DFT results

Task: estimate the DFT-HSE06 result for V_O with added H near the a-Al2O3/a-InGaZn4O7 interface (2.2 Å into the amorphous InGaZn4O7 from interface 1) (remark: one site in one model; shallow levels aren't counted; the passivant doesn't stay bonded at the defect; includes a wider rearrangement of the stack; its depth differs with its charge).
Answer: stable charge with the Fermi level at the VBM of amorphous InGaZn4O7 3 e and stable charge with the Fermi level at the CBM of amorphous InGaZn4O7 1 e

Q: What does DFT-HSE06 give for O_i point defect near the interface of a-HfO2 on a-InGaZn4O7 (2.8 Å into the amorphous InGaZn4O7 from interface 1, bonded to 1 In + 1 O + 1 Zn at charge +1, bonded to 1 Ga + 3 Zn at charge -2) (remark: one site in one model; shallow levels aren't counted; its depth differs with its charge)?
A: The stable charge with the Fermi level at the VBM of amorphous InGaZn4O7 is 1 e and the stable charge with the Fermi level at the CBM of amorphous InGaZn4O7 is -2 e.